Computed values

Formula & Space group & System & Theory & ρ₀λ product along a (constant mean free path approximation) [×10⁻¹⁶ Ω m²] & Resistivity–mean free path product for transport along c, constant-λ approximation [×10⁻¹⁶ Ω m²] & ρλ product (constant mean free path, from the direction-averaged conductivity) [×10⁻¹⁶ Ω m²] \\
\hline
CaPd2Si2 & I4/mmm & r2SCAN structure & LAK & 11.0 & 11.4 & 11.1 \\